Formula; Symmetry; Functional; Remark; Highest phonon wavenumber at q = 0 (without LO–TO splitting) [cm^-1]
MgPd5Zn2; I4/mmm, tetragonal; DFT (PBEsol); without LO-TO splitting; 267
CuInSn; F-43m; DFT (PBEsol); without LO-TO splitting; 149
LaAu6; C2/c; DFT (PBEsol); without LO-TO splitting; 176
LiZrRhPb; F-43m; PET-OMat-S (machine-learned potential); without LO-TO splitting; 351
CsCrSe2; R-3m; MACE-MPA-0 (machine-learned potential); without LO-TO splitting; 230
BaScAuTe3; Cmcm; DFT (PBEsol); without LO-TO splitting; 205
Pd5Ag7; C2/m; SevenNet-0 (machine-learned potential); without LO-TO splitting; 180
CGaV3; Cmcm, orthorhombic; MACE-MPA-0 (machine-learned potential); without LO-TO splitting; 528
BaBiHgNa; F-43m, cubic; DFT (PBEsol); without LO-TO splitting; 122
F6PdSb; Fm-3m, cubic; DFT (PBEsol); without LO-TO splitting; 424
AsPdY; P63mc, hexagonal; DFT (PBEsol); without LO-TO splitting; 220
GaRu4Ti5; P4/mmm, tetragonal; DFT (PBEsol); without LO-TO splitting; 360
Al2Au3; Pnma, orthorhombic; DFT (PBEsol); without LO-TO splitting; 328
FeSc4Zn3; P4/mmm, tetragonal; DFT (PBEsol); without LO-TO splitting; 292
CoNi2Ta; I-4m2, tetragonal; SevenNet-l3i5 (machine-learned potential); without LO-TO splitting; 233
Ba3Cl2Sn; Immm, orthorhombic; DFT (PBEsol); without LO-TO splitting; 132
InPt4Sc3; R-3m, rhombohedral; PET-OMat-S (machine-learned potential); without LO-TO splitting; 252
HgPoSe2; C2/m, monoclinic; rVV10; without LO-TO splitting; 193
PdNi2Au3Sn6; P-3m1; DFT (PBEsol); without LO-TO splitting; 224
Ba2LaO3; Immm, orthorhombic; SevenNet-0 (machine-learned potential); without LO-TO splitting; 297
AgMgSc4; P4/mmm, tetragonal; DFT (PBEsol); without LO-TO splitting; 240
ordered Ta2W2.5Mo0.5; P4/mmm, tetragonal; DFT (PBEsol); without LO-TO splitting; 254
Al5Co4Pt; P4/mmm, tetragonal; DFT (PBEsol); without LO-TO splitting; 412
Cl6CoLiRb2; P-3m1, trigonal; PET-OMat-S (machine-learned potential); without LO-TO splitting; 343
Cl6Fr2InSc; Fm-3m, cubic; PET-MAD-S 1.6 (machine-learned potential); without LO-TO splitting; 271
IrCo2Pt; R-3m; PET-OMat-S (machine-learned potential); without LO-TO splitting; 246
La5Ga2; Ibam; MACE-MPA-0 (machine-learned potential); without LO-TO splitting; 124
CrTaC2; P4/mmm; MACE-MPA-0 (machine-learned potential); without LO-TO splitting; 507
GaRh3; Pm-3m, cubic; DFT (PBEsol); without LO-TO splitting; 231
Mn3TaTi2; P4/mmm, tetragonal; DFT (PBEsol); without LO-TO splitting; 330
B2Co2Mg; I4/mmm, tetragonal; DFT (PBEsol); without LO-TO splitting; 578
CoCuNiTi; P4mm, tetragonal; DFT (PBEsol); without LO-TO splitting; 283